formula	symmetry	system	method	remark	surface energy per unit area [J m-2]	observed
As₁₆Be₈NbSn₇(1 0 3) slab	#82	-	DFT-r2SCAN	-	0.8	-
Cd₃In₂Se₆(022̄1) slab	#146	-	r2SCAN+rVV10	-	0.5	-
PbSnTe2	P4/mmm	(001) surface	DFT-r2SCAN	-	0.2	-
Ho₂InSe(1 1 0) slab	#129	-	DFT-r2SCAN	-	0.7	-
Be₂O₇SiY₂(1 1 1) slab	#113	-	DFT (LDA)	may be polar	1.8	-
InZr3N2	P63/mmc	(0001) surface	DFT-r2SCAN	-	1.8	-
Ag₂GaInSe₄(1 0 1) slab	#82	-	r2SCAN+rVV10	-	0.5	-
AlScY(101̄3) slab	#194	-	DFT-r2SCAN	-	1.3	-
Al₄Ta₁₁(1 0 0) slab	#10	-	DFT-r2SCAN	-	2.6	-
double perovskite AlCa₂O₆Ta(1 1 1̄) slab	-	-	DFT-r2SCAN	-	1.5	-
As₃CuSn₂(1 1 1̄) slab	#9	-	DFT-r2SCAN	-	0.6	-
θ-CuGa₂(1 0 1) slab	#123	-	DFT-r2SCAN	-	0.8	-
cubic BaO₃Th(3 1 0) slab	-	-	DFT-r2SCAN	perhaps lowered by a distortion	0.8	-
CdSbP	C2	(11-2) surface	r2SCAN+rVV10	-	0.6	-
In2SnBr6	P-1	(001) surface	r2SCAN+rVV10	-	0.1	-
ZnTe	F-43m	(001) surface	r2SCAN+rVV10	-	0.6	ZnTe (F-43m): surface energy = 0.56 J/m² ((110) face, fracture energy, fracture experiments)
GaSb₂Ti₅(1 1 1) slab	#140	-	DFT-r2SCAN	-	1.7	-
Ga₂Pd₂Sr(2 0 1) slab	#129	-	DFT-r2SCAN	-	1.0	-
Ca₁₇O₂₇SnSr₉(101̄4) slab	#160	-	DFT-r2SCAN	-	1.0	-
AgInSe₄Si(3 0 1) slab	#82	-	r2SCAN+rVV10	-	0.5	-
CrB-type BNb(1 3 1) slab	-	-	DFT-r2SCAN	-	3.3	-
GaPPd₅(1 1 3) slab	#123	-	DFT-r2SCAN	-	1.5	-
C₁₆Nb₈PtTa₇(1 3 2) slab	#2	-	DFT-r2SCAN	-	1.5	-
AgInMg₂Se₄(3 1 1̄) slab	#8	-	r2SCAN+rVV10	-	0.6	-
Pt5SiSb	P4/mmm	(113) surface	DFT-r2SCAN	-	1.3	-
Ba7Al10	R-3m	(0001) surface	DFT-r2SCAN	-	0.4	-
AgIn(1 0 0) slab	#62	-	DFT-r2SCAN	-	0.5	-
AlFe₅Mn₂(1 0 0) slab	#123	-	DFT-r2SCAN	-	2.3	-
Cd₂O₄Si(0 1 1) slab	#62	-	DFT-r2SCAN	-	0.7	-
L10 FePt(1 0 2) slab	-	-	DFT-r2SCAN	-	2.2	-
HfIrV(1 1 0) slab	#74	-	DFT-r2SCAN	-	2.8	-
Cu₅InSc₁₂(0 1 0) slab	#71	-	DFT-r2SCAN	-	1.5	-